{"compound": "GaP", "space_group": "R-3m", "system": "+2% biaxial strain in the (11-20) plane, other dimensions held", "method": "PET-OMAD-S (machine-learned potential)", "strain energy [meV atom⁻¹]": 8.918, "average in-plane stress (σ_xx + σ_yy)/2 (tensile > 0) [GPa]": 3.392}